Calculated properties

compound  symmetry  case  method  remark  result
amorphous In-Zn oxide (In:Zn = 1:5)  -  O atom (bonded to 2 In and 2 Zn; 2.96 Å from the defect) at an O vacancy with one H 2.2 Å away (charge -1; as H on metal; the missing O was bonded to 4 Zn; the metals nearest to the vacant site are Zn at 1.6 Å, Zn at 1.6 Å, Zn at 1.9 Å, Zn at 2.3 Å and Zn at 3.4 Å)  r²SCAN  such values missed their lab check; a learned potential made the glass; it may ionize in a larger cell; metals trap two of the electrons, and in HSE06 such forms are almost never as stable as charge +1  oxygen-17 quadrupolar coupling C_Q 2.91 MHz; η_Q 0.11
clean Ru(0001)  -  band of the symmetric Mo-O stretch of O bonded to Mo and Ru (one mode per cell) at the reacting site before the step MoO2Cl* → MoO2* + Cl* (earlier: MoO2Cl2 dissociates at its bond to Cl), 1.0 nm² surface cell  rev-vdW-DF2  such values missed their lab check in r2SCAN+rVV10  harmonic wavenumber 763 cm⁻¹
gas-phase ligand exchange Ni(allyl)Cp + SiCl(CH3)3 = NiClCp + Si(CH2CHCH2)(CH3)3  -  -  ωB97X-D3(BJ)  -  bond length r(Ni–C) (reactant 1, reacting bond) 1.94 Å; first-reactant Mayer bond order for the Ni–C bond that undergoes reaction 1.96; atomic charge of Ni in the first reactant from Hirshfeld population analysis 0.10 e; internuclear distance of the reacting Si–Cl bond in the second reactant 2.08 Å; Mayer bond order of the second reactant's reacting silicon–chlorine bond 1.09; Hirshfeld charge of the silicon atom in the second reactant 0.39 e
InAl7N8  Cm, no. 8  cerium at the aluminum position, atomically ordered alloy, substitution at the 2a Wyckoff site, 4 neighbouring N atoms, average site–N distance 1.91 Å  DD-RSH-CAM  not checked against measurements  maximum stable charge state, q_max 1 e; lower limit of the stable charge states 0.00 e
amorphous In-Ga-O with In:Ga = 1:2  -  O atom (bonded to 1 In and 2 Ga; 3.99 Å from the defect) (the lower in coupling of 2 such) at an O vacancy holding two H (charge 0; as two H on metals; the missing O was bonded to 3 Ga; nearest metals Ga at 1.9 Å, Ga at 2.3 Å, Ga at 2.4 Å, Ga at 2.9 Å and Ga at 3.0 Å)  LAK on r2SCAN geometries  such values missed their lab check; a learned potential made the glass  oxygen-17 quadrupolar coupling C_Q 4.75 MHz
β-Si3N4(10-10) surface, modified from bare by replacing 2 N with 3 O (3.0 nm⁻²)  -  recoil ejection of SiO3 from the surface, E_kick = 27.13 eV away from the surface along its normal, on SiO3 as a whole incl. bridging ligands, single run, 1 Si-N and 3 O-Si anchoring bonds, Si 1.04 Å below the topmost atom, 1.32 nm² cell, 0 K  r2SCAN molecular dynamics  -  outward z-displacement of SiO3 at time 6.58 fs 0.530 Å; outward z-displacement of SiO3 at time 13.52 fs 1.03 Å; outward z-displacement of SiO3 at time 22.25 fs 1.56 Å; outward z-displacement of SiO3 at time 31.61 fs 2.05 Å; outward z-displacement of SiO3 at time 42.15 fs 2.55 Å; outward z-displacement of SiO3 at time 52.75 fs 3.02 Å
cubic zinc-blende ZnO with 16.7% of the cations substituted by Li and 16.7% by Al  -  zero stress, one Zn32Li8Al8O48 special quasirandom structure (SQS)  HSE06 on r2SCAN+rVV10 geometries  not checked against measurements  valence-band maximum relative to that of the wurtzite phase, aligned at the anions -0.43 eV; conduction band minimum relative to that of the wurtzite phase, anion-aligned -0.05 eV
amorphous 1:1:4 indium-gallium-zinc oxide  -  O atom (neighbours Zn at 1.96 Å (which has 4 O), Zn at 1.99 Å (3 O), In at 2.11 Å (5 O), In at 2.46 Å (6 O); 3.05 Å from the defect) at interstitial H (charge -1; as H on metal; nearest metals Zn at 1.6 Å, Zn at 1.7 Å, Ga at 3.0 Å, Ga at 3.1 Å and Zn at 3.6 Å)  LAK ΔSCF on r2SCAN geometries  not checked against measurements; a learned potential made the glass; usually not the lowest form at this charge; without the cell's charged background, about 0.2 eV higher per unit of positive charge  ΔBE(O 1s) relative to the O mean in the defect-free film -0.28 eV
anatase TiO2  I41/amd  vanadium (V, which isn't a vacancy) on Ti's site, charge -1, spin 1, about C2v symmetry, nucleus: V with 6 O at 1.93 to 2.07 Å, part of the defect and with the most spin  DD-PBE0 on HSE06 geometries  not checked against measurements  eQV_zz/h (⁵¹V) 8.32 MHz
wurtzite beryllia  -  lead at the beryllium position  r²SCAN  -  shortest Pb–O bond length, q = -1 2.20 Å; magnitude of the Pb displacement from its lattice site for defect charge -1 0.18 Å; shortest Pb–O bond length, q = -2 2.21 Å; magnitude of the Pb displacement from its lattice site for defect charge -2 0.23 Å; shortest Pb–O bond length, q = -4 2.19 Å; magnitude of the Pb displacement from its lattice site for defect charge -4 0.28 Å
thermal ALD of Cu on Cu(111) from Cu(acac)2, then CH3CH2OH  -  doses: 10 Pa for 2 s then 100 Pa for 10 s, with 5 s purges, acac: acetylacetonate  a mean-field microkinetic model on r2SCAN+rVV10//rev-vdW-DF2 (worse than guessing on published processes)  this model missed its lab check; the precursor already loosens a ligand as it lands; the model has no sink for the precursor's carbon, so any that stays limits growth; no growth of Cu, with solid C favoured; that may be false, as this functional puts deposition too far uphill; not yet steady; a gap in growth may be false, as a full layer can jam in the model  net Cu loading per cycle at T = 200 °C 0.071 atoms/nm²
IGZO  -  O primary knock-on atom (PKA), layered, Ga/Zn-ordered structure, axes b < a < c, bonded to 3 In and 1 Zn, 182-atom cell at 0 K, kicked about 3° off [001], 60° from pointing at a bonded neighbour, on a line that passes 1.7 Å from the Zn atom 4.1 Å ahead, one trajectory after a recoil of 14.3 eV  r2SCAN molecular dynamics  may be off, as a trajectory didn't conserve energy well  minimum In–In pair separation r_min attained in the simulation box 3.13 Å; In–O distance of closest approach in the simulation cell 1.80 Å; In–Zn distance of closest approach in the simulation cell 3.28 Å; minimum O–O pair separation r_min attained in the simulation box 2.06 Å; O–Zn distance of closest approach in the simulation cell 1.75 Å; minimum Zn–Zn pair separation r_min attained in the simulation box 2.97 Å
amorphous 3:2:1 indium-gallium-zinc oxide  -  O atom (bonded to 3 In; 3.22 Å from the defect) at an O vacancy (charge 0; the missing O was bonded to 3 In and 1 Ga; nearest metals In at 1.9 Å, In at 2.1 Å, In at 2.4 Å, Ga at 2.4 Å and Ga at 3.7 Å)  r²SCAN  not checked against measurements; a learned potential made the glass; it may ionize in a larger cell; with the core hole its sign may differ  ΔE_B(O 1s, initial state) with respect to the pristine-film O average -1.16 eV; initial-state O 1s core-level binding energy shift relative to the same atom in the defect-free structure 0.00 eV
HCO on Rh(111) with 1.3 hfac nm⁻² preadsorbed  -  1.57 nm² cell, hfac: hexafluoroacetylacetonate  r2SCAN+rVV10//rev-vdW-DF2  the same calculation in rev-vdW-DF2 missed its lab check on clean surfaces; the slab's lower magnetic state isn't used  reaction energy to form it from the gases CH4, H2O and H2 1.25 eV
CoCp2 adsorbed on bare Mo(110)  -  adsorbed without dissociation, 0.89/nm²  vdW-DF2  partly dissociated, with a bond stretched by over 18%  shortest bond from adsorbate Co to surface Mo 2.40 Å
α-In2Se3-type monolayer of Al2SSe2 (Se-Al-S-Al-Se from the bottom)  -  relaxed from a polar seed structure with metal-anion tetrahedra below and octahedra above  r2SCAN+rVV10  not checked against measurements  out-of-plane distance Δz between the two surface atomic planes 6.01 Å; z_X,mid − (z_M1 + z_M2)/2 0.341 Å; out-of-plane polarization P_2D (positive upward) -18.43 pC/m; electrostatic potential step ΔV (upper minus lower vacuum) -2.081 V
cyclo[C(CH2CH3)(Si)CHCHCHCH](ads) on CoSi2(110), Co/Si-terminated  -  -  rev-vdW-DF2  -  shortest Si–Co bond length between adsorbate and surface 2.52 Å; d_min(Si_ads-Si_surf) 2.57 Å; longest intra-adsorbate C-C bond length 1.53 Å; C-Si bond length of the adsorbed species 1.98 Å
Si0.5Ge0.5(100)-(2×1), with one Cl on each dimer atom  -  etch step (*Ge)GeCl3 + *Si-Cl → *Ge-*Si + GeCl4(g), where the two that stay were already bonded before the step (GeCl4 leaving, with a neighbour's Cl; once the site has reacted with 2 HCl), at the Ge that starts bonded to Cl at 2.15, Cl at 2.15, Cl at 2.16 and Ge at 2.49 Å, whose 2.49 Å bond breaks, 1.22 nm² cell  r2SCAN+rVV10  this method missed its lab check on barriers; a better way to the gas may need less; includes the strain of a crowded layer; one random arrangement of the alloy  effective activation energy E_a,eff (largest rise from any state to any subsequent state, desorption included) 1.96 eV
gaseous BEt2Cl  -  name: chlorodiethylborane  binary-encounter-Bethe (BEB) theory on G0W0 levels//ωB97X-D3(BJ)  not checked against measurements  total ionization cross section at an incident electron energy of 12 eV 0.174 Å²; total ionization cross section at an incident electron energy of 15 eV 1.93 Å²; total ionization cross section at an incident electron energy of 20 eV 6.07 Å²; total ionization cross section at an incident electron energy of 30 eV 12.0 Å²; total ionization cross section at an incident electron energy of 50 eV 16.6 Å²; total ionization cross section at an incident electron energy of 70 eV 17.5 Å²
complex of added H and an O dangling bond (two Hf nearest neighbors) in the vicinity of the a-HfO2/single-layer MoS2 interface  -  1.2 Å deep in a-HfO2, measured from interface 1  HISS  one site in one model; a lower structure may be missing; not checked against measurements  binding energy with respect to atomic H (positive = exothermic binding), q = 0 → 0 5.11 eV; energy released on binding a free H atom, Fermi level at the valence band maximum of monolayer MoS2 5.11 eV; binding energy relative to a free H atom, positive if bound, Fermi level at the gap center of 1L MoS2 4.65 eV; energy to remove the bound H as a free atom, with E_F at the CBM of monolayer MoS2 3.57 eV
Ge(100)-(2×1) with every dimer capped by one OH and one H, the OH groups aligned on one side of the row  -  surface O atom (bonded to H and Ge, and to Hf of the adsorbate; level with the adsorbate-free surface's top heavy atom; one of 2 alike) beside intact adsorbed HfCl4, adsorbed at a surface density of 0.78 × 10¹⁴ per cm²  r2SCAN+rVV10  at best metastable, as a reacted form is lower  bonded O–H distance 0.97 Å; bonded O–Ge distance 1.85 Å; O–Hf(ads) bond length 2.29 Å
trimolybdenum silicide  Pm-3n, no. 223  cobalt diffusion by exchange with a vacancy, on the Mo sublattice, in a pair with one Mo vacancy  RPBE on r2SCAN geometries  the same calculation in r2SCAN missed its lab check; an upper bound  extrinsic diffusion activation energy (fixed vacancy concentration) 1.72 eV
Al8SbAs7  F-43m  Si on Al's site, an ordered alloy, on the 16e site with 3 As + 1 Sb neighbours at a mean 2.49 Å  HSE06  this method missed its lab check  maximum stable charge state, q_max 1 e; lower limit of the stable charge states 0.00 e
calcium and silicon co-doped AlN, hexagonal BN-like polymorph with planarity enforced, 16.7% and 16.7% of cation sites respectively  -  lattice-matched in plane to wurtzite (0001), biaxially strained by -2%, one SQS supercell (Al32Ca8Si8N48)  r2SCAN+rVV10  -  effective coordination number around N 3.0; mean bond length at N sites 1.810 Å
zirconium disilicide  Cmcm, no. 63  substitutional O (O_Si) in the off-centre configuration, 4c Si position, closest atom Si at 2.39 Å  RPBE  not checked against measurements  formation energy above that of the most favorable O site, at the Si-rich extreme where the formation energy of a native defect falls to zero 1.10 eV
amorphous Ga2O3  -  Ga atom (bonded to 5 O; to 4 O without the defect; 2.50 Å from the defect) at an O vacancy (charge +2; the missing O was bonded to 3 Ga; nearest metals Ga at 2.2 Å, Ga at 2.5 Å, Ga at 2.5 Å, Ga at 3.0 Å and Ga at 3.6 Å)  r²SCAN  such values missed their lab check; a learned potential made the glass  ⁷¹Ga C_Q -25.0 MHz; η_Q 0.75
otherwise clean InN(11-20)  -  reaction H2(g) + Cl* → H* + HCl(g) (exchange with a surface group; the molecule's H atom bonds to the surface group's Cl atom, and the rest of the molecule stays on the surface) at a surface In atom, a neighbouring N bears H, 1.40 nm² cell  HSE06-D3(BJ)//r2SCAN+rVV10  not checked against measurements  adsorption energy before reaction, E(adsorbed) − E(separated) -0.17 eV; energy of reaction between isolated reactants and isolated products 1.27 eV
a-SiO2 with 2.1 OSiMe3/nm² and 2.1 OH/nm²  -  etch step (*O)3Si(OSi(CH3)3) + HCl(g) → (*O)3SiCl + Si(CH3)3(OH)(g) (HCl replacing OSi(CH3)3), initial d(Si-O) = 1.59, 1.61, 1.65, 1.65 Å at the reacting Si, 1.59 Å bond broken, cell area 1.45 nm²  r2SCAN+rVV10  one patch of a glass that a learned potential made; one site of one small amorphous model  post-reaction outward dipole of the simulation cell minus that of the pre-reaction surface (any gas-phase product excluded) -0.12 e Å
rock-salt magnesia  -  complex formed by boron at the magnesium position and an oxygen monovacancy, charge 0, spin 1/2, about Cs symmetry, nucleus: Mg with 5 O at 2.04 to 2.11 Å, 3.9 Å from the atom with the most spin  r2SCAN on HSE06 geometries  -  magnesium-25 quadrupole coupling constant eQV_zz/h 1.84 MHz; Voronoi spin population of the atom 0.123 electrons
GaAl3P4  P-43m, no. 215  iridium at the aluminum position, ordered phase of the alloy, optimal growth conditions for incorporation, chemical potentials of -1.21 eV (Ir) and -0.86 eV (Al) relative to their elemental references  r2SCAN with HSE06 band edges  not checked against measurements  formation energy in the +2 charge state with the Fermi level at the valence band maximum 1.55 eV; formation energy in the +1 charge state with the Fermi level at the valence band maximum 1.98 eV; formation energy in the 0 charge state with the Fermi level at the valence band maximum 3.00 eV; formation energy in the -1 charge state with the Fermi level at the valence band maximum 4.56 eV; formation energy in the -2 charge state with the Fermi level at the valence band maximum 6.84 eV; defect formation energy with E_F halfway between the VBM and CBM 3.00 eV
a single Pt adatom on bare InAs(110)  -  -  PBEsol  the same calculation in r2SCAN+rVV10 missed its lab check on barriers; the adatom is metastable, as it's lower once it enters or rearranges the surface; it may sink or react before it hops; probably depends on the cell's size  adatom migration barrier for hopping in the most favorable direction 0.391 eV
amorphous carbon-doped silicon oxide (SiCOH) with a methyl/Si molar ratio of one third (represented by Si30C10O55H30)  -  reaction Si-CH3 + CH3OH → Si-OCH3 + CH4 of one molecule with one Si-CH3 bond, one bond chosen as typical, d = 1.83 Å, attacked Si: O 1.61/1.62/1.64 Å, C 1.83 Å, leaving C: 3 H + 1 Si, at 110/111/112° to the bond  PBE0-D3(BJ) on r2SCAN+rVV10 geometries  barely checked against measurements; the glass is a bond-switching model; probably about 0.2 eV too low, to judge by coupled cluster on molecules  TS energy (relative to the isolated molecule and bare glass) 1.64 eV; activation energy relative to the molecule's lowest-energy state next to the bond 1.74 eV